Crystal & Space group & Theory & Remark & Mixing energy relative to PdTl$_{2}$Cl$_{6}$ and PdTl$_{2}$Br$_{6}$ in the Fm-3m structure [meV/atom] \\
\hline
Tl$_{2}$PdBrCl$_{5}$ & I4mm & HSE06 hybrid DFT & doubtful: the cell and its end members may not have kept one structure & 1.456 \\